Calculated properties

compound, space group, system, method, remark, result, experimental value
GaAlNAs, P3m1, "neutral As-on-Ga antisite (4-fold site), 32-atom cell", PBEsol, -, density of electronic states g(E) within roughly 0.4 eV on either side of the Fermi level 0.070 states/eV per atom, -
Ta2ZnS4, No. 164, "2D form, 1 layer thick", PBE+D3(BJ), -, theoretical band gap Eg 0.20 eV, -
Ba2SnPbZr4O12, No. 38, -, SCAN, doubtful: it includes the strain energy of another functional's geometry, heat of formation -3.20 eV per atom, -
Co3NiSi2, P21/m, -, PET-OMat-S (machine-learned potential), -, mean atomic volume 10.7 Å3/atom, -
vacancy-ordered double perovskite Cs2PbCl6, No. 225, "(111)-oriented surface, 12.5 Å thick film", r2SCAN+D3(BJ), -, electron affinity 5.47 eV, -
CuBiOTe, No. 129, "nitrogen incorporated on the oxygen sublattice, substitution level 1/8", PBE, -, density of electronic states g(E) within roughly 0.4 eV on either side of the Fermi level 0.176 states/eV per atom, -
LiCrS2, No. 12, "neutral missing chromium atom, 32-atom supercell, referenced to the pure elements", MACE-MPA-0 (machine-learned potential), -, E_form 3.64 eV, -
Sn2PtS4Se2, No. 12, -, SevenNet-l3i5+D3(BJ) (machine-learned potential), -, lowest zone-center optical phonon frequency (negative if imaginary) 49.18 cm^-1, -
ordered Cd0.5Hg0.5Se0.5Te0.5, No. 160, "(11-20)-oriented surface, 8.9 Å thick film", PBEsol, -, electron affinity 4.48 eV, -
4H-Au, P63/mmc, -, LDA, -, density of electronic states g(E) within roughly 0.4 eV on either side of the Fermi level 0.286 states/eV per atom, -
α-quartz SiO2, P3121, "(0001) surface, 7.3 Å film", PBE, doubtful: it includes the strain energy of another functional's geometry, surface formation energy 2.22 J m-2, "SiO2 (quartz, P3121): mean surface energy 0.78 J/m² (powder)"
LaRhGe3, No. 107, "(100)-oriented surface, 6.6 Å thick film", r2SCAN, -, surface formation energy 1.03 J m-2, -
HfZr2TaS8, -, "scandium incorporated on the zirconium sublattice (site 1 of 2) in a sheet, substitution level 1/4", PBEsol, -, substitutional energy -0.39 eV, -
CuNi3I8, No. 12, -, PBE+D3(BJ), -, magnetic moment per atom 0.44 μB per atom, -
ordered KAl0.5In0.5Te2, No. 121, -, PBEsol+D3(BJ), -, mean atomic volume 29.8 Å3/atom, -
Na2Li2TeSe, R3m, "Zn substituting for Na (next to 6 Li, 1 Se and 3 Te), 7.14% Zn", PBEsol, -, "unit-cell parameter a 4.688 angstrom; c lattice constant 23.16 angstrom; ⟨dNN⟩ (dopant site, 10-fold coordination) 3.088 angstrom; volume change per atom -0.905 %", -